trigonal SnGePb₄ [No. 164], 1 GPa; HSE; DOS near EF (about ±0.4 eV): 0.197 states/eV per atom
SrLaVO4 [I4mm]; r²SCAN; DOS near EF (about ±0.4 eV): 0.229 states/eV per atom; spin polarization P close to the Fermi level: 98.88 %; maximum atom-resolved spin moment: 1.544 μ_B
NbN [Cmcm], on the lattice of MoN; MS0; DOS near EF (about ±0.4 eV): 0.296 states/eV per atom
tetragonal intermetallic FePb₄ [No. 124]; WC (remark: doubtful); DOS near EF (about ±0.4 eV): 0.703 states/eV per atom
monoclinic hafnium zirconium niobium telluride HfZr₂NbTe₈ [No. 12]; MS-B86bl; DOS near EF (about ±0.4 eV): 0.443 states/eV per atom
trigonal titanium niobium sulfide TiNb₃S₈ [No. 164], -2% biaxial strain parallel to (0001); LDA; DOS near EF (about ±0.4 eV): 0.474 states/eV per atom
Ti3W2Rh [I4/mmm], I4/mmm order with 56% unlike pairs; LDA; DOS near EF (about ±0.4 eV): 0.891 states/eV per atom
rhombohedral intermetallic Co₂PtAl₄ [No. 160], ordering with R3m symmetry, 50% of pairs unlike; LDA; DOS near EF (about ±0.4 eV): 0.470 states/eV per atom
orthorhombic Ti₁₂CO₃N₂ [No. 35], 7.5 GPa; HSE03; DOS near EF (about ±0.4 eV): 0.406 states/eV per atom
orthorhombic hafnium cobalt nickel silicide Hf₄CoNi₃Si₄ [No. 25]; GGA-PBEsol; DOS near EF (about ±0.4 eV): 0.538 states/eV per atom
La4FeCuCo2Ge8 [Cm]; r²SCAN+rVV10+SOC; DOS near EF (about ±0.4 eV): 0.511 states/eV per atom
trigonal intermetallic HfZrNi₄ [No. 164]; HSE; DOS near EF (about ±0.4 eV): 0.551 states/eV per atom